r2SCAN+rVV10 run on C2H4Cl2 (#62) finished: electron effective mass along b = 1.4 m0, electron mass parallel to the a-axis = 3.2 m0, electron m* (∥ c) = 9.7 m0
r2SCAN+rVV10 run on ZnLa2Se4 (#11) finished: me* (3° from a*) = 0.35 m0, conduction-band effective mass at 3° from the c axis = 0.41 m0, electron effective mass along b = 0.48 m0
r2SCAN run on Tl2H2F5 (#2) finished: electron m* at 18° relative to the a–b plane normal = 1.2 m0, electron effective mass at 21° from the b axis = 2.3 m0, conduction-band effective mass at 13° from the a axis = 12 m0
r2SCAN+rVV10 run on C8H12N8O5 (#2) finished: electron effective mass along an axis tilted 9 degrees from [11−1] = 5.3 m0, electron effective mass along an axis tilted 24 degrees from [111] = 8.2 m0, electron effective mass at 26° from the normal to the ac plane = 17 m0
r2SCAN+U run on MnKPO4 (#2) finished: conduction-band effective mass at 25° from the a axis = 0.52 m0, electron effective mass along an axis tilted 14 degrees from [1−1−1] = 0.54 m0, electron effective mass along an axis tilted 19 degrees from [1−11] = 0.56 m0
r2SCAN+rVV10 run on GaBa3Sb3 (#62) finished: electron effective mass along b = 0.40 m0, electron mass parallel to the a-axis = 0.47 m0, electron m* (∥ c) = 2.8 m0
r2SCAN+U run on Sr3LaCo4O12 (Pm) finished: electron mass parallel to the a-axis = 12 m0
r2SCAN+rVV10 run on ZnSeBr (#10) finished: electron effective mass along an axis tilted 4 degrees from [101] = 0.45 m0, electron effective mass along b = 0.58 m0, electron effective mass along an axis tilted 4 degrees from [10−1] = 0.67 m0
r2SCAN+rVV10 run on TlHgRuCl6 (C2) finished: electron effective mass along b = 3.0 m0, conduction-band effective mass at 2° from the c axis = 5.1 m0, me* (2° from a*) = 25 m0
r2SCAN run on U3LiNa3S8 (#166) finished: electron mass m* in the basal (ab) plane = 3.6 m0
r2SCAN run on CaRbPO4 (#11) finished: me* (8° from a*) = 0.50 m0, electron effective mass along b = 0.51 m0, conduction-band effective mass at 8° from the c axis = 0.53 m0
r2SCAN+rVV10 run on C9H10N4O (P-1) finished: conduction-band effective mass at 19° from the a axis = 3.1 m0, electron effective mass along an axis tilted 20 degrees from [110] = 4.1 m0, electron m* at 16° relative to the a–b plane normal = 7.1 m0